Calculated properties

DFT-PBEsol gives a 2D form of Sc2SeTe2 (uniaxial strain of +3% in the sheet plane, transverse to the shortest primitive vector, no Poisson relaxation) an E_vac − E_CBM of 4.71 eV.
DFT-PBEsol predicts that cristobalite-like GeSe2 (I-42d) (-0.8% strain applied along the [100] axis) has an orientationally averaged effective hole mass (harmonic average) of 0.372 m_0, an E_strain of 0.113 meV per atom and a stress along the uniaxial loading direction (positive for tension) of -0.116 GPa.
DFT-r2SCAN predicts that ScZnAlO4 (R3m) ((0001) plane strained biaxially by -1.2%) (remark: doubtful) has an orientationally averaged effective hole mass (harmonic average) of 1.833 m_0.
DFT-PBE predicts that MoW3 (Fm-3m) has a density of 16.73 g/cm3, an average nearest-neighbor distance of 2.753 angstrom, an a of 6.358 angstrom and a mean distance between the tungsten site and the 8 closest atoms of 2.753 angstrom.
PET-OMAD-S (machine-learned potential) predicts that YIn4N5 (I4/m) has a c44 of 105.2 GPa, a polycrystalline Poisson's ratio ν (Hill average) of 0.253, a longitudinal acoustic velocity (polycrystalline average) of 6.000 km/s, a transverse sound velocity vt of the polycrystalline aggregate of 3.452 km/s and an elastic Debye temperature θD of 486.1 K.
DFT-PBE gives marcasite-type FeSe2 a G_VRH of 93.06 GPa and a VRH-averaged elastic modulus E of 223.7 GPa.
DFT-PBE predicts that Hf2NbN2 (R3m) (keeping the Hf2ZrN2 lattice) (remark: doubtful: the average over energy may be far from the value at the Fermi level itself, and can even change the other way) has an electronic density of states near the Fermi level (within about 0.2 eV) of 0.396 states/eV per atom.
DFT (LDA) gives SnPbHf2O6 (Amm2) ((010) plane strained biaxially by +2%) a calculated direct gap Eg,dir of 2.384 eV.